First-principles data

- BaCu₂GeS₄ (I222, orthorhombic): HSE computed band gap 1.73 eV; vs experiment: BaCu2GeS4 (trigonal): band gap 2.49 eV (single crystal)